DFT results

Compound; Space group; Method; Direct absorption onset at α = 1 μm⁻¹ [eV]; Calculated blueshift of the absorption onset from the bandgap [eV]; Direct absorption onset at α = 10 μm⁻¹ [eV]; Direct contribution to the absorption coefficient at 589 nm [per μm]; Limiting efficiency of a 0.5-micrometre-thick solar cell based on the direct absorption spectrum [%]
RbLiNpCl6; P-31c, no. 163; r2SCAN+rVV10 shifted to the HSE06 gap; 3.74; 0.01; 4.95; 0.00; 0.3